First-principles data

Compound; Symmetry; Functional; Colour CIELAB (L*); Colour CIELAB (a*); Colour CIELAB (b*); Colour CIELAB (C*)
Ca2ScPd4Sn3; P-4m2; r²SCAN; 76; 6; 2; 6
Ba2Pd4AgGe3; P-4m2; r²SCAN; 77; 4; 17; 17
Ti2Nb3Mo2; C2/m; r²SCAN; 81; 1; 2; 2
Ca3Au4Al4; Immm; r²SCAN; 78; 3; 6; 7
MoCrMnGa; F-43m; r²SCAN; 77; 2; 0.00; 2
Y6As3PSe2; C2/m; r²SCAN; 58; 0.00; -8; 8
AgAsSe; P21; r²SCAN; 68; 2; -5; 5
Ba2MgPt3Sb4; P-4m2; r2SCAN+rVV10; 68; -3; 1; 3
La3Y2Mg; P4/mmm; r²SCAN; 81; 1; -1; 1
Y4Se3S; Pm-3m; r²SCAN; 85; -1; 44; 44
Mg3Au7; C2/m; r²SCAN; 89; 1; 6; 6
SrRhZn2; R-3m; r²SCAN; 82; -2; 4; 5
Sc2Se; C2/m; r²SCAN; 70; -1; 5; 6
AcFeCoB2; I-4m2; r²SCAN; 72; 3; 5; 6
ZrCoNiGa; F-43m; r²SCAN; 77; 4; 14; 14
Sr2Pd3PtGe4; P-4m2; r²SCAN; 84; -1; 17; 17
Sc2IrAu; P4/mmm; r²SCAN; 71; 7; 12; 14
Sr2Pt4Bi3Sb; P-4m2; r2SCAN+rVV10; 76; 0.00; 12; 12
Y2Zn3Ge4; Cmce; r²SCAN; 81; 1; 1; 2
TaCoNiRh; Pmmm; r²SCAN; 84; 0.00; 1; 1
Ca2Ag2Zn3; C2/m; r²SCAN; 89; -1; 4; 4
NdRu2Si2; I4/mmm; r²SCAN; 75; -4; 11; 12
Ca2Cu4Zn3Al; P-4m2; r²SCAN; 93; -2; 7; 7
CaMg5Ga2; Immm; r²SCAN; 85; 1; -1; 2